Computed values

Compound & Space group & System & Functional & Remark & Result \\
\hline
amorphous SiO$_{2}$ surface at a coverage of 4.1 OH per nm² & - & O atom (in C2H8NOSi; bonded to H and Si; accepting an H bond from O, donating an H bond to O) of the adsorbed product of the step O-SiH(NMe2)2* + H2O → O-SiH(NMe2)(OH)* + HNMe2 (earlier: SiH(NMe2)3 binds at O-H and loses NMe2 as HNMe2), surface coverage 0.69 nm⁻² & r²SCAN+rVV10 & one small patch, and a learned potential made the glass; the surface is metastable, as it has a lower form; the product may have lower forms & interatomic distance between bonded O and H atoms 0.98 Å; interatomic distance between bonded O and Si atoms 1.65 Å; d(H···A) of the H-bond accepted from O 1.78 Å; r(H···O) as hydrogen-bond donor 1.82 Å; vertical distance above the highest heavy atom of the adsorbate-free surface 0.7 Å \\
Ti(OMe)4 adsorbed on bare TiN(100) & - & molecular adsorption, coverage 0.86 nm⁻² & vdW-DF2 & the same calculation in r2SCAN+rVV10 missed its lab check; counts from the monomer, though the vapour can be largely dimers & adsorption energy (negative if bound) -3.36 eV \\
(0001) graphite surface & - & one impact of a neutral 14 eV Ar atom, θ$_{i}$ = 45° from the normal, impact parameters b$_{1}$ = 1.26 Å and b$_{2}$ = 0.43 Å (both top-layer C), T$_{s}$ = 0 K, at F$_{max}$ on the projectile & r²SCAN+rVV10 on r²SCAN geometries & not checked against measurements; one trajectory, not a mean & potential energy change ΔE$_{pot}$ from the resting slab and far-off projectile 4.26 eV \\
gaseous In(NEtMe)2⁻ & - & singlet, anion of: bis(ethylmethylamido)indium & ωB97X-D3(BJ) & - & q$_{Hirshfeld}$(In) 0.01 e; Hirshfeld charge on each ethylmethylamido ligand -0.51 e \\
pseudomorphic Zn film on Al(100) & - & coverage of 1 monolayer & r²SCAN+rVV10 & - & work function 4.45 eV; nearest-neighbour distance between first-layer atoms and substrate Al atoms 2.74 Å; layer-resolved Hirshfeld spin moment per atom of the top layer, absolute value 0.00 Bohr magnetons \\
amorphous SiO2 on amorphous InGaZnO4 (model 2) & - & In atom (bonded to 5 O at 2.04 to 2.47 Å and 1 F at 2.19 Å; bonded to the added F; at the interface) at an O vacancy with added 2 F (charge 0; 2.0 Å into the amorphous InGaZnO4 from the interface) in a stack & HSE06 ΔSCF & atoms' shifts narrowly missed their lab check; one small model of the interface & core-level shift (CLS) of In 3d from its mean binding energy inside the pristine (defect-free) amorphous InGaZnO$_{4}$ 0.35 eV \\
wurtzite AlN & P63mc & Er on Al's site & r2SCAN & - & QTAIM charge of the Er atom with the defect in the 0 charge state 1.89 e \\
amorphous In-Zn-O with In:Zn = 1:3 & - & In atom (bonded to 5 O; 3.32 Å from the defect) at interstitial H (charge -1; as a hydroxyl; nearest metals Zn at 2.2 Å, Zn at 2.3 Å, Zn at 2.4 Å, Zn at 2.6 Å and In at 2.8 Å) & r2SCAN & such values missed their lab check, which had only other elements; a learned potential made the glass; it may ionize in a larger cell; metals trap two of the electrons, and in HSE06 such forms are almost never as stable as charge +1 & indium-115 quadrupolar coupling C_Q -101 MHz; asymmetry parameter of the nuclear quadrupole interaction 0.51 \\
N$_{2}$OSi$_{2}$ & No. 36 & N–vacancy complex (N$_{O}$–Va$_{O}$), charge +1, atom: Si with 4 N at 1.61 to 1.79 Å, 1.6 Å from the defect & HSE06 ΔSCF on r²SCAN geometries & such values missed their lab check; the frozen core may make Si's shifts 10 to 20% too large & change in silicon 2p binding energy from its perfect-crystal value -0.60 eV \\
bare RuAl (110) substrate & - & Ni atom (bonded to 4 C, and to Al and 2 Ru of the surface) of intact adsorbed NiCp2, surface coverage 1.00 nm⁻² & r²SCAN on r²SCAN+rVV10 geometries & partly dissociated, with a bond stretched by over 18% & ground-state QTAIM charge of Ni 0.06 e; q$_{Bader}$(Ni) with the core hole (hole charge included) 0.23 e; change in adsorbate Bader electron population from the ground state to the core-hole state (overestimates electron transfer) 0.82 \\
a-InGaZnO$_{4}$ (cooling rate 270 K/ps) & - & O atom (neighbours Ga at 1.77 Å (which has 4 O), Ga at 1.79 Å (4 O); 2.89 Å from the defect) at an O vacancy holding one H (charge -1; as H on metal; the missing O was bonded to 2 In and 2 Ga; nearest metals Ga at 1.8 Å, Ga at 2.3 Å, In at 2.5 Å, Zn at 3.4 Å and In at 3.5 Å) & r2SCAN & not checked against measurements; a learned potential made the glass; the structure isn't a minimum in HSE06; it may ionize in a larger cell; metals trap two of the electrons, and in HSE06 such forms are almost never as stable as charge +1; includes a lasting rearrangement of the glass; without the cell's charged background, about 0.2 eV higher per unit of positive charge; with the core hole its sign may differ & O 1s XPS binding energy shift (initial-state approximation) referenced to the mean of all O sites in the defect-free film -0.65 eV; initial-state chemical shift of the O 1s XPS binding energy from the same atom's defect-free value -1.03 eV \\
S at the Σ7 (111) twist grain boundary in fcc Cu & - & one solute atom per 1.16 nm² & RPBE & only its sign in r2SCAN was checked against measurements & Rice-Wang strengthening energy per solute atom (positive = strengthening, negative = embrittling), solute in its most stable site on either fracture surface -1.56 eV \\
monoclinic HfO$_{2}$ & No. 14 & Co dopant on a Hf site, charge -1, spin 2, about C1 symmetry, nucleus: O with 1 Co at 1.93 Å and 2 Hf at 2.07 to 2.12 Å, 1.93 Å from the atom with the most spin & HSE06 & - & ¹⁷O principal hyperfine coupling constant (smallest in magnitude) -10.5 MHz; ¹⁷O A-tensor eigenvalue of intermediate magnitude -19.5 MHz; ¹⁷O HFC principal value A$_{ii}$ (greatest in magnitude) -25.4 MHz; core correction A$_{1c}$ to the ¹⁷O Fermi-contact hyperfine coupling 6.20 MHz \\
F⁻ production by DEA to gas-phase BF(NH$_{2}$)$_{2}$ with B(NH$_{2}$)$_{2}$ as the neutral fragment & - & - & ωB97M-V//ωB97X-D3(BJ) & not checked against measurements & thermodynamic threshold (T = 0 K) 3.94 eV \\
dissociation of adsorbed HCN into adsorbed CH and N on the Al/Ni-terminated NiAl(110) surface & - & - & RPBE//rev-vdW-DF2 & not checked against measurements & surface reaction energy ΔE, each adsorbate in its own cell -0.03 eV \\
gas-phase reaction Sb(SiMe3)Cl2 → SbCl2 + SiMe3 & - & - & r²SCAN-D4//PBE0-D3(BJ) & - & BDE_298 228.4 kJ/mol \\
AlHMe2 adsorbed on hydroxylated anatase TiO2(001), with 4.7 terminal OH per nm² & - & coverage 0.78 per nm², intact & ωB97M-V//r²SCAN+rVV10 & not checked against measurements; the real surface's reconstruction is left out; counts from the monomer, though the vapour can be largely dimers; at best metastable, as a reacted form is lower in r2SCAN+rVV10 & adsorption energy (negative if bound) -1.60 eV \\
zincblende AlN with 2.08% of the cations replaced by Be and 2.08% of the anions by O & - & stress-free, Al$_{47}$BeN$_{47}$O SQS supercell, one configuration & r²SCAN+rVV10 & - & average Bader charge of Al 2.49 e; average Bader charge of Be 1.73 e; average Bader charge of N -2.49 e; average Bader charge of O -1.76 e \\
(Sr, Si)-codoped w-AlN with Sr on 8.33% and Si on 8.33% of cation sites & - & stress-free, Al$_{40}$Sr$_{4}$Si$_{4}$N$_{48}$ SQS supercell, one configuration & r²SCAN+rVV10 & not checked against measurements & cell parameter a 3.154 Å; cell parameter c 5.076 Å \\
O-covered Mo(110) (0.50 ML, threefold sites, 2×1) & - & C atom (bonded to 2 H, N and C) of intact adsorbed BuNH2, surface coverage 0.89 nm⁻² & r²SCAN+rVV10 & - & shortest C–H bond length 1.09 Å; C-H bond length (max) 1.10 Å; interatomic distance between bonded C and N atoms 1.49 Å; bonded C–C distance 1.51 Å; vertical distance above the highest heavy atom of the adsorbate-free surface 2.2 Å \\
Ge$_{2}$Hf$_{3}$ & No. 127 & after r2SCAN structural relaxation & LAK & - & areal ballistic conductance for transport normal to the (001) plane 0.501 ×10¹⁵ S/m²; areal ballistic conductance for transport normal to the (100) plane 0.427 ×10¹⁵ S/m²; areal ballistic conductance for transport normal to the (110) plane 0.400 ×10¹⁵ S/m²; areal ballistic conductance for transport normal to the (101) plane 0.501 ×10¹⁵ S/m²; areal ballistic conductance for transport normal to the (111) plane 0.489 ×10¹⁵ S/m² \\
electron-impact ion-pair formation from gas-phase GaCl$_{2}$(NH$_{3}$) giving GaCl(NH$_{3}$)⁺ and Cl⁻ & - & - & ωB97M-V//ωB97X-D3(BJ) & not checked against measurements & thermodynamic threshold (T = 0 K) 7.06 eV \\
wurtzite ZnO & P63mc & N on O's site next to Si on Zn's site, charge +1 & r2SCAN & such values missed their lab check & O 1s initial-state CLS (binding-energy scale, perfect-crystal reference) of one atom at a distance of 2.1 Å from the defect centre 1.22 eV; initial-state chemical shift of the O 1s binding energy with respect to the defect-free host, averaged over 2 atoms located 2.2 Å from the center of the defect 1.23 eV; O 1s initial-state CLS (binding-energy scale, perfect-crystal reference) of one atom at a distance of 3.1 Å from the defect centre 0.31 eV; initial-state chemical shift of the O 1s binding energy with respect to the defect-free host, averaged over 2 atoms located 3.4 Å from the center of the defect 0.28 eV \\
hydrolytic cleavage of the silicon–oxygen bond of the SiO$_{2}$ model compound Si(OSiH$_{3}$)$_{2}$(OH)-OSiH$_{3}$ by H2O in an aqueous medium & - & associative reaction in pure water with 3 more waters included explicitly & DLPNO-CCSD(T)/CBS//B3LYP-D4 plus ωB97M-V/SMD solvation & this method missed its lab check & ΔG$_{PC}$ relative to isolated reactants (T = 25 °C) 32.0 kJ/mol \\